Relaxed structures from a DFT study of one N2 molecule in amorphous GeSe2

They can include metastable forms, forms that only their symmetry keeps from distorting, and reference structures, such as a clean host or a free molecule. Many lattices were held, and may come from another functional. Learned potentials proposed many of the starting structures, and made any amorphous part.

A cell of the film with one added N2 (34 Ge, 2 N and 68 Se atoms), relaxed in r2SCAN+rVV10:
104
Lattice="14.2692 0.4928 0.2556 0.4714 14.204 0.0246 0.2429 0.0458 15.202" pbc="T T T"
Se 6.634 6.131 0.324
Ge 5.101 4.345 0.443
Se 2.942 5.3 0.532
Se 10.605 5.438 0.457
Se 5.481 10.171 0.74
Ge 3.225 9.092 0.823
Se 1.725 11.302 0.863
Ge 3.459 13.174 0.894
Se 9.299 11.633 0.986
Se 1.446 0.772 1.453
Se 12.16 9.274 1.666
Ge 10.55 13.51 1.772
Ge 7.968 2.619 2.121
Se 8.807 8.048 2.216
Se 5.554 3.055 2.504
Ge 10.087 10.014 2.509
Se 0.497 6.483 2.625
Ge 4.973 10.753 2.921
Se 8.273 0.445 2.953
Se 12.607 13.274 2.987
Se 4.365 13.043 3.123
Se 8.795 4.485 3.329
Se 3.24 9.212 3.353
Se 5.295 6.945 3.518
Ge 13.061 8.405 3.676
Ge 6.501 4.887 3.989
Ge 7.239 8.289 3.959
Se 3.103 4.668 4.347
Se 6.796 10.546 4.454
Ge 0.929 5.429 4.722
Se 10.04 10.904 4.706
Ge 12.253 11.674 4.739
Se 14.097 10.219 4.768
Se 11.204 1.413 4.932
Se 11.393 7.44 5.07
Se 1.061 13.703 5.247
Se 13.535 4.328 5.527
Se 8.195 7.282 5.923
Se 6.24 3.729 6.045
Se 10.279 3.12 6.3
Se 4.316 11.966 6.334
Ge 3.907 4.065 6.524
Se 4.515 8.195 6.54
Ge 13.217 14.589 6.501
Ge 12.813 6.323 6.631
Se 0.667 6.898 6.567
Se 2.434 2.244 6.763
Se 12.288 12.445 6.978
Ge 2.142 12.535 7.027
Se 5.485 0.625 7.359
Ge 6.713 8.317 7.44
Se 1.423 10.342 7.593
Ge 3.801 10.101 7.732
Se 7.307 10.584 7.921
Se 9.608 14.018 8.195
Ge 10.396 1.855 8.289
Ge 3.46 1.059 8.526
Se 3.937 5.466 8.453
Se 12.71 1.41 8.597
Se 11.543 6.07 8.603
Ge 12.701 9.915 8.806
Ge 7.142 0.72 9.039
Se 0.514 3.82 9.115
Se 2.283 13.66 9.122
Se 7.441 3.098 9.256
Se 6.894 7.451 9.641
Se 10.404 9.81 9.712
Ge 2.688 4.204 10.05
Ge 6.538 9.798 10.04
Se 9.646 3.2 10.07
Se 4.21 10.3 10.057
Ge 13.246 5.857 10.293
Se 13.354 11.79 10.341
Se 6.441 13.372 10.469
Se 3.782 2.161 10.598
Se 14.102 8.1 10.557
Ge 11.291 11.257 11.287
Se 12.25 4.603 12.035
Se 2.943 5.551 11.995
Se 10.1 13.184 12.02
Se 7.562 10.191 12.143
N 7.624 1.441 12.181
N 7.428 2.533 12.286
Ge 7.813 12.574 12.253
Se 8.775 5.629 12.351
Se 1.621 9.484 12.52
Se 10.017 7.631 12.741
Ge 13.76 8.984 12.801
Se 4.269 11.412 13.048
Se 0.889 13.489 12.963
Se 0.785 2.969 13.445
Se 11.785 10.124 13.391
Ge 11.782 6.302 13.645
Ge 2.015 11.516 13.687
Ge 4.711 13.74 13.703
Ge 2.887 3.95 13.789
Se 4.899 2.672 14.071
Se 13.873 7.192 14.326
Se 7.101 13.373 14.344
Ge 8.748 4.996 14.645
Ge 0.439 0.931 14.684
Se 11.633 14.332 14.892
Se 8.516 2.649 15.009
Se 12.407 2.044 15.389

A cell of the film with one added N2 (34 Ge, 2 N and 68 Se atoms), relaxed in r2SCAN+rVV10:
104
Lattice="14.7423 -0.069 0.022 -0.0664 14.4732 -0.4924 0.0221 -0.4959 14.7514" pbc="T T T"
Se 14.664 9.936 -0.26
Se 4.905 13.552 -0.081
Se 5.593 2.897 0.205
N 11.073 9.266 0.249
Se 2.616 5.585 0.359
Se 10.627 1.798 0.726
Se 6.28 6.345 0.671
Se 3.702 9.704 0.738
Ge 6.869 12.618 0.823
Se 2.313 1.714 1.094
Se 10.15 5.864 1.18
Ge 1.526 10.412 1.422
Ge 4.609 1.161 1.521
Ge 4.281 6.156 1.951
Ge 10.327 3.702 2.135
Ge 7.992 5.712 2.209
Se 1.943 12.644 2.177
Se 8.342 13.822 2.249
Se 6.31 10.81 2.274
Ge 3.464 8.355 2.689
Se 13.042 11.51 2.658
Se 8.136 3.52 3.089
Se 1.136 8.727 3.067
Se 9.893 10.336 3.301
Ge 14.658 13.073 3.347
Se 13.937 0.787 3.419
Se 12.261 3.737 3.517
Ge 8.055 11.8 3.497
Se 5.205 1.265 3.758
Se 4.708 4.78 3.811
Se 7.921 7.466 3.758
Se 11.839 7.649 4.36
Ge 11.437 11.734 4.387
Ge 2.979 0.535 4.543
Se 4.711 8.867 4.66
Se 10.723 14.005 4.699
Ge 11.87 5.417 5.143
Ge 4.843 6.588 5.372
Ge 14.68 1.107 5.687
Se 1.859 2.499 5.732
Se 0.222 13.314 5.668
Se 7.429 11.952 5.762
Ge 8.463 6.694 5.913
Se 3.855 13.748 5.941
Ge 8.884 13.743 6.231
Se 13.945 5.432 6.293
Se 7.634 1.262 6.379
Se 9.931 4.869 6.397
Ge 11.285 8.705 6.441
Se 12.158 10.914 6.503
Se 2.908 6.1 6.606
Se 8.981 8.777 6.884
Se 6.469 6.017 7.003
Se 12.962 1.733 7.213
Ge 5.559 0.54 7.506
Ge 13.743 3.821 7.988
Se 12.407 8.037 8.436
Se 9.873 13.438 8.392
Se 4.504 2.535 8.472
Ge 3.284 7.408 8.535
Se 1.124 8.331 8.57
Se 5.032 9.04 8.598
Se 6.104 13.48 8.673
Se 1.257 3.74 8.755
Se 2.584 11.977 9.166
Se 8.355 2.432 9.317
Se 8.972 6.146 9.621
Ge 11.342 6.293 9.65
Se 12.19 4.097 9.745
Ge 8.14 0.128 9.883
Ge 4.001 10.414 10.255
Se 3.82 5.976 10.357
Se 8.863 9.907 10.588
Ge 1.675 5.061 10.727
Se 0.231 0.043 10.764
Ge 4.404 2.311 10.838
Ge 0.92 8.623 10.897
Se 14.011 10.263 11.041
Ge 2.184 13.482 10.969
Ge 9.343 7.73 11.373
Se 5.582 11.748 11.418
Ge 7.992 2.611 11.633
Se 11.677 0.948 11.786
Se 11.602 7.211 11.844
Se 5.933 3.788 11.919
Se 0.182 6.533 11.867
Se 4.243 0.27 12.048
Se 2.938 9.187 11.989
Se 2.342 3.022 12.05
Ge 7.2 10.271 12.245
Se 8.033 0.312 12.261
Ge 13.721 0.302 12.799
Se 6.177 8.221 12.81
Se 9.409 4.012 12.886
Ge -0.03 11.384 13.019
Se 2.02 12.57 13.138
Se 8.249 7.296 13.408
Ge 11.116 2.503 13.483
Se 13.08 3.84 13.707
Se 13.06 12.889 13.659
Se 8.417 11.467 13.866
N 11.289 9.627 14.317
Se 14.347 2.005 14.421
Ge 3.344 2.912 14.502

A cell of the film with one added N2 (34 Ge, 2 N and 68 Se atoms), relaxed in r2SCAN+rVV10:
104
Lattice="14.7423 -0.069 0.022 -0.0664 14.4732 -0.4924 0.0221 -0.4959 14.7514" pbc="T T T"
Se 14.591 9.944 -0.265
Se 4.898 13.572 -0.056
Se 2.782 5.678 0.142
Se 5.646 2.9 0.162
Se 6.355 6.36 0.644
Se 10.606 1.765 0.745
Se 3.669 9.747 0.695
Ge 6.886 12.65 0.818
Se 2.35 1.797 1.061
Se 10.188 5.811 1.228
Ge 1.484 10.416 1.399
Ge 4.633 1.205 1.51
Ge 4.326 6.199 1.874
Ge 10.284 3.641 2.183
Ge 8.009 5.707 2.223
Se 6.333 10.807 2.228
Se 1.931 12.639 2.167
Se 8.342 13.833 2.277
N 0.508 4.548 2.538
Ge 3.463 8.376 2.631
Se 13.048 11.523 2.65
Se 1.132 8.71 3.026
Se 8.075 3.507 3.089
Se 9.914 10.323 3.249
N 0.983 5.118 3.367
Ge 14.665 13.075 3.359
Se 13.968 0.802 3.454
Ge 8.071 11.778 3.477
Se 12.132 3.596 3.666
Se 4.669 4.807 3.744
Se 5.199 1.312 3.755
Se 7.918 7.455 3.773
Se 11.79 7.574 4.386
Ge 11.44 11.713 4.374
Ge 2.987 0.526 4.532
Se 4.701 8.884 4.61
Se 10.739 13.983 4.705
Ge 11.788 5.356 5.216
Ge 4.791 6.604 5.322
Ge 14.695 1.081 5.736
Se 7.455 11.919 5.746
Se 0.227 13.282 5.681
Se 1.879 2.464 5.781
Ge 8.409 6.685 5.942
Se 3.895 13.713 5.895
Ge 8.895 13.721 6.226
Se 13.872 5.392 6.346
Se 7.65 1.243 6.374
Se 9.845 4.856 6.48
Ge 11.25 8.671 6.45
Se 12.143 10.873 6.489
Se 2.845 6.147 6.553
Se 8.947 8.767 6.902
Se 6.388 6.014 6.979
Se 12.984 1.676 7.288
Ge 5.571 0.519 7.484
Ge 13.712 3.789 8.048
Se 4.491 2.504 8.444
Se 9.874 13.425 8.393
Ge 3.267 7.418 8.499
Se 12.375 8.04 8.458
Se 1.104 8.331 8.566
Se 5.02 9.05 8.574
Se 6.109 13.474 8.666
Se 1.247 3.757 8.762
Se 2.592 11.982 9.171
Se 8.368 2.43 9.308
Se 8.959 6.189 9.712
Ge 11.333 6.301 9.701
Se 12.153 4.089 9.798
Ge 8.143 0.127 9.876
Se 3.833 5.977 10.306
Ge 4.011 10.414 10.254
Se 8.899 9.952 10.59
Ge 1.692 5.074 10.722
Se 0.22 0.035 10.769
Ge 4.412 2.295 10.808
Ge 0.926 8.628 10.894
Se 14.033 10.285 11.017
Ge 2.176 13.479 10.977
Ge 9.394 7.796 11.43
Se 5.585 11.753 11.426
Ge 7.997 2.618 11.624
Se 11.657 0.959 11.804
Se 5.931 3.792 11.88
Se 0.204 6.537 11.88
Se 11.647 7.25 11.88
Se 4.237 0.272 12.049
Se 2.35 3.016 12.018
Se 2.951 9.173 11.978
Se 8.022 0.32 12.252
Ge 7.246 10.325 12.255
Ge 13.707 0.31 12.803
Se 9.391 4.012 12.915
Se 6.274 8.282 12.919
Ge 14.702 11.32 13.035
Se 2.017 12.564 13.149
Ge 11.097 2.5 13.517
Se 8.384 7.443 13.518
Se 13.052 12.89 13.658
Se 13.06 3.835 13.751
Se 8.455 11.553 13.858
Se 14.343 1.999 14.431
Ge 3.409 2.945 14.428

A cell of the film with one added N2 (34 Ge, 2 N and 68 Se atoms), relaxed in r2SCAN+rVV10:
104
Lattice="14.7423 -0.069 0.022 -0.0664 14.4732 -0.4924 0.0221 -0.4959 14.7514" pbc="T T T"
Se 14.577 9.936 -0.246
Se 4.881 13.518 -0.075
Se 5.6 2.849 0.188
Se 2.657 5.564 0.304
Se 6.34 6.276 0.615
Se 10.672 1.794 0.745
Se 3.673 9.734 0.704
Ge 6.873 12.623 0.81
Se 2.307 1.706 1.076
Se 10.195 5.845 1.183
Ge 1.475 10.355 1.427
Ge 4.594 1.132 1.512
Ge 4.334 6.123 1.886
Ge 10.374 3.691 2.161
Ge 8.027 5.683 2.191
Se 6.319 10.793 2.235
Se 1.936 12.556 2.285
Se 8.311 13.834 2.26
Ge 3.489 8.311 2.603
Se 13.041 11.513 2.69
Se 1.132 8.522 2.921
Se 8.175 3.502 3.095
Se 9.891 10.344 3.255
Se 13.937 0.791 3.389
Ge 14.641 13.081 3.393
Ge 8.044 11.79 3.478
Se 12.299 3.758 3.553
Se 7.937 7.439 3.736
Se 5.177 1.251 3.751
Se 4.706 4.763 3.771
Se 11.824 7.667 4.378
Ge 11.405 11.745 4.38
Ge 2.956 0.522 4.546
Se 4.725 8.837 4.579
Se 10.697 14.018 4.683
Ge 11.873 5.44 5.173
Ge 4.828 6.572 5.329
Ge 14.639 1.17 5.661
Se 1.851 2.514 5.707
Se 7.426 11.941 5.746
Se 0.13 13.402 5.716
Ge 8.451 6.669 5.902
N 1.187 10.272 5.862
Se 3.854 13.747 5.938
N 2.225 10.611 6.073
Ge 8.863 13.748 6.215
Se 13.941 5.506 6.33
Se 7.617 1.269 6.373
Se 9.935 4.867 6.42
Ge 11.245 8.722 6.45
Se 12.074 10.945 6.518
Se 2.89 6.112 6.576
Se 8.936 8.758 6.876
Se 6.445 5.989 6.968
Se 12.922 1.821 7.18
Ge 5.548 0.547 7.501
Ge 13.74 3.874 8.004
Se 9.86 13.445 8.373
Se 4.495 2.536 8.472
Ge 3.277 7.381 8.532
Se 12.36 8.098 8.466
Se 1.08 8.208 8.629
Se 5.001 9.039 8.568
Se 6.1 13.489 8.667
Se 1.249 3.751 8.765
Se 2.589 11.97 9.186
Se 8.358 2.445 9.318
Se 8.973 6.184 9.698
Ge 11.344 6.329 9.69
Se 12.194 4.135 9.771
Ge 8.137 0.139 9.872
Se 3.848 5.944 10.34
Ge 4.007 10.398 10.258
Se 8.89 9.936 10.588
Ge 1.695 5.056 10.743
Se 0.225 0.013 10.771
Ge 4.403 2.289 10.833
Ge 0.934 8.586 10.947
Se 14.052 10.258 11.028
Ge 2.177 13.462 10.995
Ge 9.392 7.783 11.428
Se 5.591 11.74 11.41
Ge 7.994 2.611 11.636
Se 11.667 0.962 11.786
Se 5.925 3.769 11.923
Se 11.649 7.255 11.88
Se 2.341 2.995 12.034
Se 0.236 6.505 11.96
Se 2.971 9.155 11.995
Se 4.237 0.254 12.058
Se 8.03 0.311 12.251
Ge 7.239 10.305 12.253
Ge 13.708 0.302 12.796
Se 9.395 4.009 12.913
Se 6.26 8.262 12.914
Ge 14.698 11.307 13.048
Se 2.017 12.537 13.161
Ge 11.115 2.508 13.496
Se 8.369 7.417 13.51
Se 13.082 3.844 13.703
Se 13.049 12.889 13.656
Se 8.449 11.523 13.861
Se 14.354 2.009 14.407
Ge 3.358 2.88 14.472

A cell of the film with one added N2 (34 Ge, 2 N and 68 Se atoms), relaxed in r2SCAN+rVV10:
104
Lattice="14.7423 -0.069 0.022 -0.0664 14.4732 -0.4924 0.0221 -0.4959 14.7514" pbc="T T T"
Se 14.624 9.935 -0.229
Se 4.922 13.565 -0.08
Se 5.602 2.912 0.179
Se 2.634 5.61 0.322
Se 10.618 1.778 0.74
Se 6.279 6.364 0.679
Se 3.68 9.713 0.729
Ge 6.9 12.639 0.809
Se 2.322 1.734 1.072
N 13.333 7.065 1.088
Se 10.118 5.83 1.169
Ge 1.516 10.437 1.434
Ge 4.618 1.183 1.505
N 13.992 6.374 1.66
Ge 4.269 6.182 1.946
Ge 10.301 3.679 2.149
Se 1.937 12.685 2.141
Ge 7.97 5.693 2.22
Se 6.349 10.795 2.22
Se 8.352 13.826 2.267
Ge 3.482 8.394 2.705
Se 13.063 11.506 2.664
Se 8.107 3.499 3.096
Se 1.194 8.853 3.187
Se 9.925 10.322 3.255
Ge 14.666 13.085 3.346
Se 13.93 0.796 3.432
Ge 8.08 11.774 3.47
Se 12.219 3.706 3.551
Se 5.2 1.291 3.745
Se 4.695 4.794 3.799
Se 7.959 7.441 3.777
Se 11.829 7.63 4.392
Ge 11.446 11.717 4.381
Ge 2.975 0.551 4.525
Se 4.788 8.878 4.645
Se 10.732 13.987 4.704
Ge 11.848 5.396 5.174
Ge 4.849 6.598 5.363
Ge 14.682 1.107 5.699
Se 1.857 2.506 5.732
Se 7.446 11.912 5.735
Se 0.234 13.313 5.666
Ge 8.454 6.658 5.938
Se 3.856 13.733 5.901
Ge 8.881 13.716 6.219
Se 13.928 5.417 6.309
Se 7.632 1.234 6.364
Se 9.922 4.845 6.446
Ge 11.265 8.69 6.465
Se 12.139 10.898 6.508
Se 2.885 6.158 6.569
Se 8.959 8.752 6.898
Se 6.448 5.981 7.003
Se 12.971 1.717 7.242
Ge 5.551 0.519 7.482
Ge 13.734 3.813 8.011
Se 4.477 2.504 8.45
Se 9.855 13.416 8.387
Ge 3.28 7.426 8.52
Se 12.393 8.039 8.463
Se 1.117 8.337 8.578
Se 5.037 9.049 8.594
Se 6.089 13.46 8.652
Se 1.257 3.758 8.752
Se 2.592 11.968 9.174
Se 8.338 2.417 9.293
Se 8.972 6.162 9.687
Ge 11.345 6.298 9.697
Se 12.173 4.091 9.763
Ge 8.12 0.114 9.865
Se 3.833 5.976 10.322
Ge 4.019 10.414 10.264
Se 8.89 9.914 10.59
Ge 1.688 5.071 10.722
Se 0.21 0.009 10.768
Ge 4.39 2.297 10.817
Ge 0.931 8.625 10.907
Ge 2.173 13.469 10.976
Se 14.028 10.268 11.051
Ge 9.376 7.754 11.425
Se 5.599 11.753 11.424
Ge 7.972 2.603 11.608
Se 11.63 0.874 11.801
Se 5.917 3.785 11.887
Se 0.202 6.534 11.884
Se 11.631 7.223 11.89
Se 4.228 0.267 12.046
Se 2.337 3.026 12.035
Se 2.957 9.172 11.99
Se 8.001 0.307 12.242
Ge 7.244 10.305 12.256
Ge 13.694 0.265 12.8
Se 9.388 3.985 12.881
Se 6.243 8.27 12.901
Ge -0.02 11.371 13.04
Se 2.03 12.558 13.149
Ge 11.082 2.459 13.476
Se 8.333 7.381 13.496
Se 13.051 3.789 13.628
Se 13.066 12.865 13.69
Se 8.467 11.523 13.854
Se 14.329 1.986 14.394
Ge 3.353 2.929 14.478

A cell of the film with one added N2 (34 Ge, 2 N and 68 Se atoms), relaxed in r2SCAN+rVV10:
104
Lattice="14.7423 -0.069 0.022 -0.0664 14.4732 -0.4924 0.0221 -0.4959 14.7514" pbc="T T T"
Se 14.598 9.992 -0.224
Se 4.911 13.621 -0.032
Se 5.645 2.951 0.209
Se 2.772 5.719 0.194
Se 6.354 6.403 0.684
Se 3.675 9.788 0.732
Se 10.617 1.802 0.774
Ge 6.895 12.693 0.843
Se 2.351 1.835 1.097
Se 10.189 5.843 1.263
Ge 1.493 10.463 1.438
Ge 4.634 1.246 1.547
Ge 4.325 6.242 1.917
Ge 10.292 3.673 2.217
Se 1.935 12.688 2.213
Ge 8.009 5.731 2.254
Se 6.332 10.854 2.254
Se 8.351 13.871 2.305
N 0.536 4.597 2.636
Ge 3.472 8.423 2.674
Se 13.05 11.562 2.687
Se 8.08 3.53 3.119
Se 1.142 8.765 3.073
Se 9.911 10.356 3.281
N 0.965 5.248 3.43
Ge 14.664 13.115 3.401
Se 13.965 0.841 3.494
Ge 8.072 11.817 3.504
Se 12.142 3.636 3.698
Se 5.197 1.342 3.794
Se 4.671 4.848 3.784
Se 7.923 7.477 3.807
Se 11.793 7.61 4.424
Ge 11.437 11.743 4.409
Ge 2.984 0.565 4.578
Se 4.722 8.926 4.647
Se 10.733 14.014 4.743
Ge 11.793 5.393 5.252
Ge 4.798 6.645 5.362
Se 0.22 13.322 5.725
Ge 14.689 1.119 5.776
Se 1.872 2.504 5.821
Se 7.447 11.949 5.772
Se 3.887 13.753 5.944
Ge 8.412 6.709 5.976
Ge 8.885 13.749 6.26
Se 7.644 1.273 6.41
Se 13.874 5.43 6.388
Se 9.852 4.884 6.517
Ge 11.249 8.704 6.489
Se 12.141 10.906 6.524
Se 2.842 6.207 6.582
Se 8.945 8.794 6.933
Se 6.391 6.045 7.018
Se 12.98 1.716 7.329
Ge 5.566 0.558 7.528
Ge 13.714 3.827 8.09
Se 9.858 13.444 8.427
Se 4.498 2.549 8.486
Ge 3.269 7.471 8.531
Se 12.376 8.075 8.495
Se 1.108 8.388 8.601
Se 5.024 9.101 8.606
Se 6.102 13.513 8.709
Se 1.251 3.797 8.798
Se 2.596 12.033 9.217
Se 8.373 2.464 9.34
Ge 11.338 6.338 9.743
Se 12.165 4.129 9.848
Se 8.964 6.223 9.752
Ge 8.14 0.163 9.912
Se 3.84 6.025 10.334
Ge 4.015 10.459 10.289
Se 8.9 9.986 10.616
Se 0.246 0.097 10.823
Ge 1.701 5.121 10.752
Ge 4.419 2.34 10.851
Ge 0.929 8.674 10.929
Ge 2.194 13.527 11.028
Se 14.036 10.332 11.058
Ge 9.396 7.833 11.467
Se 5.591 11.794 11.461
Ge 8.007 2.656 11.657
Se 11.686 1.016 11.837
Se 5.942 3.834 11.918
Se 0.209 6.58 11.909
Se 11.65 7.294 11.92
Se 2.956 9.213 12.012
Se 4.251 0.321 12.098
Se 2.358 3.067 12.055
Se 8.035 0.359 12.289
Ge 7.25 10.361 12.282
Ge 13.727 0.364 12.853
Se 9.401 4.053 12.946
Se 6.271 8.319 12.942
Ge -0.032 11.435 13.052
Se 2.03 12.601 13.194
Ge 11.109 2.547 13.553
Se 8.379 7.481 13.551
Se 13.065 12.941 13.7
Se 13.066 3.888 13.803
Se 8.462 11.583 13.887
Se 14.35 2.054 14.487
Ge 3.408 2.991 14.47

A cell of the film with one added N2 (34 Ge, 2 N and 68 Se atoms), relaxed in r2SCAN+rVV10:
104
Lattice="14.7423 -0.069 0.022 -0.0664 14.4732 -0.4924 0.0221 -0.4959 14.7514" pbc="T T T"
Se 14.565 9.865 -0.247
Se 4.868 13.455 -0.091
Se 5.589 2.782 0.175
Se 2.65 5.5 0.282
Se 6.335 6.208 0.594
Se 10.64 1.729 0.732
Se 3.66 9.672 0.691
Ge 6.868 12.564 0.781
Se 2.294 1.641 1.064
Se 10.183 5.784 1.159
Ge 1.463 10.283 1.427
Ge 4.583 1.067 1.5
Ge 4.33 6.054 1.864
Ge 10.363 3.633 2.143
Ge 8.019 5.626 2.176
Se 6.319 10.73 2.204
Se 8.301 13.777 2.236
Se 1.93 12.481 2.293
Ge 3.484 8.239 2.58
Se 13.033 11.447 2.68
Se 1.124 8.427 2.896
Se 8.168 3.45 3.09
Se 9.883 10.289 3.24
Se 13.927 0.721 3.357
Ge 14.632 13.015 3.386
Se 12.298 3.708 3.521
Ge 8.035 11.734 3.456
Se 5.164 1.18 3.74
Se 7.936 7.386 3.716
Se 4.697 4.701 3.754
Se 11.822 7.624 4.353
Ge 11.397 11.689 4.365
Ge 2.939 0.463 4.537
Se 4.725 8.774 4.551
Se 10.685 13.963 4.665
Ge 11.872 5.394 5.138
Ge 4.818 6.511 5.313
Ge 14.616 1.121 5.627
N 1.269 10.479 5.564
Se 1.832 2.463 5.678
Se 7.415 11.883 5.724
Se 0.104 13.362 5.708
Ge 8.445 6.611 5.88
Se 3.824 13.684 5.931
N 2.149 10.304 6.224
Ge 8.851 13.691 6.198
Se 13.934 5.468 6.304
Se 7.594 1.206 6.356
Se 9.939 4.816 6.393
Ge 11.236 8.668 6.431
Se 12.073 10.889 6.502
Se 2.878 6.056 6.557
Se 6.44 5.928 6.947
Se 8.926 8.703 6.851
Se 12.888 1.791 7.125
Ge 5.529 0.48 7.489
Ge 13.726 3.826 7.967
Se 9.852 13.393 8.356
Se 4.48 2.473 8.454
Ge 3.26 7.321 8.516
Se 12.344 8.045 8.451
Se 1.061 8.146 8.61
Se 4.998 8.963 8.572
Se 6.087 13.42 8.649
Se 1.228 3.682 8.739
Se 2.563 11.895 9.173
Se 8.335 2.385 9.302
Se 12.191 4.08 9.747
Se 8.96 6.119 9.672
Ge 11.331 6.269 9.667
Ge 8.12 0.078 9.854
Ge 3.986 10.326 10.246
Se 3.823 5.874 10.32
Se 8.865 9.869 10.553
Ge 1.67 4.984 10.722
Se 0.191 -0.07 10.764
Ge 4.372 2.22 10.814
Ge 0.913 8.516 10.931
Se 14.029 10.186 11.027
Ge 2.151 13.389 10.981
Ge 9.374 7.721 11.401
Se 5.567 11.674 11.395
Ge 7.964 2.548 11.619
Se 11.637 0.882 11.783
Se 5.893 3.7 11.907
Se 0.213 6.435 11.941
Se 11.63 7.194 11.857
Se 4.211 0.185 12.039
Se 2.313 2.926 12.017
Se 2.95 9.079 11.98
Se 8.004 0.248 12.233
Ge 7.225 10.246 12.227
Ge 13.681 0.227 12.791
Se 9.368 3.943 12.897
Se 6.248 8.208 12.904
Ge 14.681 11.234 13.045
Se 2.002 12.463 13.148
Ge 11.088 2.44 13.483
Se 8.358 7.357 13.486
Se 13.057 3.773 13.684
Se 13.033 12.816 13.659
Se 8.442 11.472 13.826
Se 14.33 1.941 14.394
Ge 3.345 2.812 14.457
